PBEsol predicts that tetragonal MgCdSi₂As₄ (I-4) has an electron effective mass of 0.13 m₀.
rev-vdW-DF2 gives the (11-20) facet of trigonal ordered Ga₀.₅Al₀.₅N (P3m1) (9.4 Å slab) (remark: doubtful: it includes the strain energy of another functional's geometry) a surface formation energy of 2.2 J/m^2.
PBEsol predicts that the (001) surface of VF2 (P42/mnm) (8.1 Å film) has a magnetic moment of 1.0 μ_B/atom.
PBE predicts that the (100) surface of CsCNS (Pnma) (7.9 Å film) has an electron affinity χ of 1.3 eV.
GFN1-xTB (tight binding) gives monoclinic InGa₂Al₃P₆ (Cm) a polycrystalline shear modulus in the Voigt-Reuss-Hill approximation of 35.70 GPa, an E_Hill of 91.62 GPa, a largest normal-mode wavenumber at the simulation cell's Brillouin-zone center of 383.9 1/cm, an enthalpy of mixing ΔH_mix from the R3m end members GaAlP₂ and InAlP₂ of -38.85 meV per atom, a ν (Hill average) of 0.283 and a Vickers hardness predicted by an empirical model of 5.390 GPa.
PBE predicts that an antimony atom occupying a selenium lattice site in monoclinic CdZn₃S₃Se (Cm) (1 in every 4, with +1.6% equibiaxial strain parallel to (001) in the ordered crystal's frame) has a cell parameter a of 14.84 Å, a unit-cell parameter b of 4.034 Å, a unit-cell parameter c of 6.906 Å, an average bond length at the dopant site (4 nearest neighbors) of 2.618 Å and a per-atom volume change ΔV/V_0 of 1.189 %.
PBEsol gives rhombohedral GaBN₂ (R3m) a computed VBM–CBM gap of 2.8 eV.
MACE-MPA-0 (machine-learned potential) gives the (010) facet of orthorhombic Hf₃WO₈ (Cmmm) (10.4 Å slab) a surface formation energy of 0.9 J/m^2.